crystal & case & functional & remark & stable charge with the Fermi level at the VBM of In0.5Ga0.5As [e] & stable charge with the Fermi level at the CBM of In0.5Ga0.5As [e] \\
\hline
arsenic on the gallium site near the Al$_2$O$_3$/arsenic-terminated In$_{0.5}$Ga$_{0.5}$As(001) interface & 5.4 Å from interface 2 on the In$_{0.5}$Ga$_{0.5}$As side, lower As-terminated In$_{0.5}$Ga$_{0.5}$As (001) abutting Al$_2$O$_3$, 4×As coordination & HSE06 hybrid DFT & one site in one model; shallow levels aren't counted & 2 & 0.00 \\